First-principles data

LAK ΔSCF on r2SCAN geometries run on amorphous Ga-Zn mixed oxide with a molar Ga-to-Zn ratio of 5:1, Ga atom (with a share of the trapped electrons; neighbours O at 1.88, 1.91 and 2.01 Å; nearest metal Ga at 2.64 Å; 1.57 Å from the defect) at an O vacancy (charge 0; the missing O was bonded to 3 Ga; nearest metals Ga at 1.6 Å, Ga at 1.6 Å, Ga at 2.3 Å, Ga at 3.3 Å and Ga at 3.7 Å) (remark: not checked against measurements; a learned potential made the glass) finished: core-level Ga 2p binding-energy shift (relative to its element's mean in the defect-free film) = -0.43 eV
HSE06 ΔSCF on r2SCAN geometries run on β-gallium oxide, Ga-site P, charge +2, on the Ga site with 4 O at 1.84 to 1.87 Å, atom: Ga with 6 O at 1.90 to 2.42 Å, 3.6 Å from the defect (remark: such values missed their lab check, which had only other elements) finished: core-level Ga 2p binding-energy shift (relative to the same site in the perfect crystal) = 0.79 eV, core-level Ga 2p binding-energy shift (relative to the mean over Ga's sites in the perfect crystal) = 0.75 eV
PBEsol ΔSCF on r2SCAN geometries run on wurtzite gallium nitride, defect pair of N-site As and a N monovacancy, charge +3, atom: Ga with 2 N at 1.86 Å and 1 As at 2.24 Å, 2.2 Å from the defect (remark: such values missed their lab check, which had only other elements) finished: core-level Ga 2p binding-energy shift (relative to the perfect crystal) = 1.63 eV
LAK ΔSCF on r2SCAN geometries run on amorphous InGaZnO4 of low density (5.53 g/cm³), Ga atom (neighbours O at 1.86, 1.94, 2.02 and 2.07 Å; H at 1.61 Å; nearest metal Ga at 2.76 Å; 1.61 Å from the defect) at interstitial H (charge -1; as H on metal; nearest metals Ga at 1.6 Å, Zn at 1.7 Å, Ga at 3.1 Å, Ga at 3.1 Å and Ga at 3.1 Å) (remark: not checked against measurements; a learned potential made the glass; usually not the lowest form at this charge; without the cell's charged background, about 0.2 eV higher per unit of positive charge) finished: core-level Ga 2p binding-energy shift (relative to its element's mean in the defect-free film) = -0.12 eV
LAK ΔSCF on r2SCAN geometries run on non-crystalline In–Ga–Zn oxide with [In]:[Ga]:[Zn] = 1:1:2, Ga atom (neighbours O at 1.83, 1.91, 1.99, 2.03 and 2.20 Å; nearest metal Zn at 2.98 Å; 2.49 Å from the defect) at an O vacancy (charge +2; the missing O was bonded to 1 In, 1 Ga and 2 Zn; nearest metals Zn at 1.7 Å, In at 2.3 Å, Ga at 2.5 Å, Zn at 3.1 Å and Zn at 3.3 Å) (remark: not checked against measurements; a learned potential made the glass; includes a lasting rearrangement of the glass; without the cell's charged background, about 0.2 eV higher per unit of positive charge) finished: core-level Ga 2p binding-energy shift (relative to its element's mean in the defect-free film) = 0.34 eV
r2SCAN ΔSCF run on zinc-blende gallium arsenide, defect pair of As-site O and a Ga monovacancy, charge -2, atom: Ga with 1 O at 2.00 Å and 3 As at 2.47 to 2.51 Å, 2.0 Å from the defect (remark: such values missed their lab check, which had only other elements; one k-point can split like atoms by about 0.3 eV) finished: core-level Ga 2p binding-energy shift (relative to the perfect crystal) = 0.04 eV, initial-state part of the Ga 2p shift (relative to the perfect crystal) = -0.16 eV, final-state (screening) part of the Ga 2p shift (relative to the perfect crystal) = 0.20 eV
HSE06 ΔSCF on r2SCAN geometries run on amorphous In-Ga-Zn oxide (In:Ga:Zn = 3:1:2), Ga atom (with a share of the trapped electrons; neighbours O at 1.85, 1.88 and 1.90 Å; nearest metal In at 2.55 Å; 1.7 Å from the defect) at an O vacancy (charge 0; the missing O was bonded to 1 In, 1 Ga and 2 Zn; nearest metals Ga at 1.7 Å, In at 1.9 Å, Zn at 2.4 Å, Zn at 2.9 Å and Zn at 2.9 Å) (remark: not checked against measurements; a learned potential made the glass; includes a lasting rearrangement of the glass) finished: core-level Ga 2p binding-energy shift (relative to its element's mean in the defect-free film) = -0.18 eV
LAK ΔSCF on r2SCAN geometries run on amorphous In-Ga-Zn oxide (In:Ga:Zn = 4:2:3), Ga atom (neighbours O at 1.80, 1.83 and 1.94 Å; H at 1.58 Å; nearest metal Zn at 2.93 Å; 1.58 Å from the defect) at an O vacancy holding two H (charge +2; as one H on metal and a hydroxyl; the missing O was bonded to 1 In, 1 Ga and 2 Zn; nearest metals Ga at 1.8 Å, Zn at 2.1 Å, In at 2.5 Å, Zn at 2.9 Å and Zn at 3.5 Å) (remark: not checked against measurements; a learned potential made the glass; without the cell's charged background, about 0.2 eV higher per unit of positive charge) finished: core-level Ga 2p binding-energy shift (relative to its element's mean in the defect-free film) = 0.44 eV
r2SCAN ΔSCF run on amorphous In-Ga mixed oxide with a molar In-to-Ga ratio of 1:1, Ga atom (neighbours O at 1.81, 1.85 and 1.86 Å; H at 1.58 Å; nearest metal Ga at 2.98 Å; 1.58 Å from the defect) at an O vacancy holding one H (charge -1; as H on metal; the missing O was bonded to 2 In and 1 Ga; nearest metals Ga at 1.7 Å, In at 2.3 Å, In at 2.4 Å, Ga at 3.1 Å and In at 3.2 Å) (remark: not checked against measurements; a learned potential made the glass; metals trap two of the electrons, and in HSE06 such forms are almost never as stable as charge +1; without the cell's charged background, about 0.2 eV higher per unit of positive charge) finished: core-level Ga 2p binding-energy shift (relative to its element's mean in the defect-free film) = 0.04 eV
r2SCAN ΔSCF run on amorphous Ga-Zn mixed oxide with a molar Ga-to-Zn ratio of 1:1, random atom, defect-free (remark: not checked against measurements; a learned potential made the glass) finished: core-level Ga 2p binding-energy shift (relative to its element's mean in the defect-free film, mean over 4 sites) = -0.04 eV, core-level Ga 2p binding-energy shift (relative to its element's mean in the defect-free film, lowest of 4 sites) = -0.38 eV, core-level Ga 2p binding-energy shift (relative to its element's mean in the defect-free film, highest of 4 sites) = 0.30 eV, scatter (1σ) of the core-level Ga 2p binding-energy shift (over 4 sites) = 0.29 eV, core-level O 1s binding-energy shift (relative to its element's mean in the defect-free film, mean over 16 sites) = -0.15 eV, core-level O 1s binding-energy shift (relative to its element's mean in the defect-free film, lowest of 16 sites) = -0.54 eV
HSE06 ΔSCF on r2SCAN geometries run on non-crystalline In–Ga–Zn oxide with [In]:[Ga]:[Zn] = 1:4:1, Ga atom (neighbours O at 1.88, 1.95, 1.96 and 2.17 Å; H at 1.58 Å; nearest metal Ga at 3.06 Å; 1.58 Å from the defect) at an O vacancy holding one H (charge +1; as H on metal; the missing O was bonded to 1 In and 2 Ga; nearest metals Ga at 1.9 Å, In at 2.5 Å, Ga at 2.9 Å, Ga at 2.9 Å and Ga at 3.3 Å) (remark: not checked against measurements; a learned potential made the glass; without the cell's charged background, about 0.2 eV higher per unit of positive charge) finished: core-level Ga 2p binding-energy shift (relative to its element's mean in the defect-free film) = -0.32 eV
LAK ΔSCF on r2SCAN geometries run on amorphous In-Ga-Zn oxide (In:Ga:Zn = 2:1:1), metal with a share of the trapped electrons at interstitial H (charge -1; with two electrons trapped on metals) (remark: not checked against measurements; a learned potential made the glass; without the cell's charged background, about 0.2 eV higher per unit of positive charge; some sites may ionize in a larger cell; some sites aren't minima in HSE06; most sites include a lasting rearrangement of the glass; most sites are probably less stable than at charge +1) finished: core-level Ga 2p binding-energy shift (relative to its element's mean in the defect-free film, mean over 5 sites where that is Ga) = -0.48 eV, core-level Ga 2p binding-energy shift (relative to its element's mean in the defect-free film, lowest of 5 sites where that is Ga) = -0.86 eV, core-level Ga 2p binding-energy shift (relative to its element's mean in the defect-free film, highest of 5 sites where that is Ga) = -0.18 eV